{"formula": "Ta3Sn", "sg": "Pm-3n", "case": "Mn substituting for Sn, 1 in 8", "xc": "DFT-PBEsol", "substitution energy [eV]": 0.5}